α-Al2O3 (space group R-3c), Hf on Al's site next to La on Al's site, charge 0, spin 1/2, about C3 symmetry, nucleus: O with 3 Al at 1.84 to 1.98 Å and 1 Hf at 2.06 Å, 2.06 Å from the atom with the most spin, mean of 3 alike
functional: DFT-HSE06
isotropic ¹⁷O hyperfine coupling a: 1.13 MHz
axial ¹⁷O hyperfine coupling b (A∥ = a + 2b): -2.54 MHz
quadrupole coupling eQVzz/h of ¹⁷O: 2.58 MHz
field-gradient asymmetry η: 0.86
net spin on the atom (in its Voronoi cell): 0.032 electrons
net p spin on the atom (in its PAW sphere): 0.006 electrons

monoclinic HfO2 (space group P21/c), Mg on Hf's site next to Ta on Hf's site, charge -2, spin 1/2, about C1 symmetry, nucleus: O with 3 Hf at 2.11 to 2.26 Å and 1 Ta at 2.21 Å, 2.21 Å from the atom with the most spin
functional: DD-PBE0 on HSE06 geometries
isotropic ¹⁷O hyperfine coupling a: 0.44 MHz
axial ¹⁷O hyperfine coupling b (A∥ = a + 2b): -4.07 MHz
net spin on the atom (in its Voronoi cell): 0.043 electrons

monoclinic ZrO2 (space group P21/c), Se on O's site, charge +1, spin 1/2, on the O site with 3 Zr at a mean 2.09 Å, about C1 symmetry, nucleus: O with 4 Zr at 2.14 to 2.36 Å, 2.96 Å from the atom with the most spin
functional: DD-PBE0 on HSE06 geometries
remark: this charge is never the stable one
isotropic ¹⁷O hyperfine coupling a: -9.15 MHz
axial ¹⁷O hyperfine coupling b (A∥ = a + 2b): -2.73 MHz
quadrupole coupling eQVzz/h of ¹⁷O: -0.89 MHz
net spin on the atom (in its Voronoi cell): 0.018 electrons